Simulation summary

rhombohedral Ba5Sr2(11-20) surface (R-3m, No. 166), 3.4 Å slab by r2SCAN+D4 → work function Φ 2.29 eV
rhombohedral CaCu2Si(10-10) surface (R-3m, No. 166), 3.5 Å slab by LDA (remark: doubtful) → work function Φ 3.53 eV
orthorhombic ScPdSi(001) surface (Pnma, No. 62), 14.9 Å slab by HSE06 → work function Φ 3.36 eV
SrAu6Si (R-3m), (11-20) surface, 10.1 Å film by r2SCAN+SOC → work function Φ 4.70 eV
monoclinic ordered PtS0.5Se0.75Te0.75 (Cm, No. 8), free-standing 2D crystal, 2 layers thick by r2SCAN+D3(BJ) (remark: doubtful) → work function Φ 4.22 eV
Zr4NiCu (P4/mcc), (101) surface, 4.0 Å film by HISS+SOC → work function Φ 3.53 eV
monoclinic Sc3Ir2Ga4(100) surface (C2/m, No. 12), 8.5 Å slab by PBEsol → work function Φ 4.14 eV
tetragonal Ni3B(110) surface (I-4, No. 82), 11.8 Å slab by LDA → work function Φ 5.22 eV